Simulation summary

Ru5Ni2Si2Ge2 in P3m1 by PET-OMat-S (machine-learned potential) -> isotropic shear modulus μ (Hill approximation) 45.93 GPa, Young's modulus E in the Hill approximation 128.1 GPa, stiffness matrix element C11 313.0 GPa, stiffness matrix element C12 192.6 GPa, stiffness matrix element C13 124.0 GPa, stiffness matrix element C33 316.3 GPa
Sc4IrCu3 in I4/mmm, I4/mmm order with 50% unlike pairs by PET-MAD-S 1.6 (machine-learned potential) -> isotropic shear modulus μ (Hill approximation) 45.84 GPa, Young's modulus E in the Hill approximation 118.4 GPa, max. Γ phonon freq. (computed cell) 253.7 cm-1, relative energy vs. P4/mmm ordering 6.302 meV atom⁻¹, polycrystalline Poisson's ratio ν (Hill average) 0.292, polycrystalline longitudinal sound velocity 4.752 km/s